{"formula": "magnesium beryllium oxide (MgBeO2)", "sg": "Pna21, #33", "xc": "DFT-r2SCAN", "largest Pockels coefficient [pm/V]": 2.24, "largest n3r [pm/V]": 11.1, "largest n3r over the permittivity along the field [pm/V]": 1.42}
{"formula": "zinc oxide (ZnO)", "sg": "P63mc, #186", "xc": "DFT-r2SCAN", "largest Pockels coefficient [pm/V]": 4.28, "largest n3r [pm/V]": 40.5, "largest n3r over the permittivity along the field [pm/V]": 4.33}
{"formula": "La2MgGeO6", "sg": "R-3", "xc": "DFT-r2SCAN", "largest Pockels coefficient [pm/V]": 0.00, "largest n3r [pm/V]": 0.00, "largest n3r over the permittivity along the field [pm/V]": 0.00}
{"formula": "ZnO2H2", "sg": "P212121, #19", "xc": "DFT-r2SCAN", "largest Pockels coefficient [pm/V]": 0.66, "largest n3r [pm/V]": 2.77, "largest n3r over the permittivity along the field [pm/V]": 0.54}
{"formula": "Cu3TeS3F", "sg": "R3m, #160", "xc": "DFT-r2SCAN", "largest Pockels coefficient [pm/V]": 5.04, "largest n3r [pm/V]": 182, "largest n3r over the permittivity along the field [pm/V]": 13.3}
{"formula": "LaKGeS4", "sg": "P21, #4", "xc": "r2SCAN and r2SCAN+rVV10", "largest Pockels coefficient [pm/V]": 2.08, "largest n3r [pm/V]": 21.9, "largest n3r over the permittivity along the field [pm/V]": 1.65}
{"formula": "SnB4S7", "sg": "Pmn21, #31", "xc": "DFT-r2SCAN", "largest Pockels coefficient [pm/V]": 3.99, "largest n3r [pm/V]": 67.6, "largest n3r over the permittivity along the field [pm/V]": 5.97}
{"formula": "SrMg3C4O12", "sg": "R32, #155", "xc": "DFT-r2SCAN", "largest Pockels coefficient [pm/V]": 1.78, "largest n3r [pm/V]": 7.81, "largest n3r over the permittivity along the field [pm/V]": 1.00}